Computed values

Crystal	Symmetry	Case	Method	Remark	Formation energy [eV]
monoclinic Si₄C	C2/m	neutral vacant Si site (VSi) (site 3 of 4), supercell size: 30 atoms, chemical potential limit: Si-rich	hybrid DFT (HSE06)	doubtful: it includes the strain energy of another functional's geometry	1.71
monoclinic ZnTiNb₂O₈	P2	neutral vacant O site (VO) (site 2 of 4), 24-atom supercell, elemental reference states	DFT (r2SCAN)	-	5.63
monoclinic ordered Sn₀.₇₅Ge₀.₂₅O₂	Cm	neutral native Ge interstitial (Geᵢ), 36-atom supercell, elemental reference states	DFT (PBEsol)	doubtful: a label or description may not fit the structure that was computed	0.88
LiMnSb	P4/nmm	neutral Sb vacancy, 24-atom cell, from the pure elements	hybrid DFT (HSE06)	doubtful: it includes the strain energy of another functional's geometry	3.41
orthorhombic InBr (indium monobromide)	Cmcm	neutral Li interstitial defect (Liᵢ), supercell size: 24 atoms, chemical potential limit: Br-rich	DFT (PBEsol)	-	-0.37
hexagonal LaRh₂Zn₃	P6/mmm	neutral La-on-Rh antisite (LaRh), 36-atom supercell, elemental reference states	r2SCAN+SOC	doubtful: it includes the strain energy of another functional's geometry	2.25
monoclinic MgVSiO₅	Cc	neutral vacant vanadium site (Va_{V}), 32-atom supercell, elemental reference states	DFT (PBEsol)	-	7.27
tetragonal Hf₂NbAg	P4/mmm	neutral Hf-on-Nb antisite (HfNb), 32-atom supercell, elemental reference states	MACE-MPA-0 (machine-learned potential)	-	0.32
CoNi3Cu4	Cmm2	neutral Ni-on-Cu antisite (site 3 of 3), 32-atom cell, from the pure elements	optPBE-vdW	doubtful: it includes the strain energy of another functional's geometry	-0.14
orthorhombic TaW₅Mo₂	Pbam	neutral vacant W site (VW) (site 1 of 3), 32-atom supercell, elemental reference states	r2SCAN+D3(BJ)-ATM	doubtful	4.35
Sc4PdAu2Ga	R-3m	neutral Pd-on-Au antisite, 32-atom cell, from the pure elements	r2SCAN+SOC	doubtful: it includes the strain energy of another functional's geometry	-0.12
tetragonal Zr₂Pd₂Ag₂InAl	P4̄m2	neutral vacant Al site (VAl), 32-atom supercell, elemental reference states	DFT (r2SCAN)	-	2.74
CoC₄N₂H₄Cl₂	-	neutral vacant C site (VC) in a sheet, 26-atom supercell, elemental reference states	DFT (PBEsol)	doubtful	2.37
TaW2Mo	P4mm	neutral Ta-on-W antisite (8-fold site), 32-atom cell, from the pure elements	hybrid DFT (HSE06)	doubtful: it includes the strain energy of another functional's geometry	-0.28
cubic Cr₂Ru	Fd3̄m	neutral He interstitial defect (Heᵢ), supercell size: 24 atoms, chemical potential limit: Ru-rich	r2SCAN-L	doubtful: it includes the strain energy of another functional's geometry	5.09
rhombohedral LaIrAs₂	R3̄m	neutral vacant Ir site (VIr), 32-atom supercell, elemental reference states	PET-MAD-S 1.6 (machine-learned potential)	-	2.30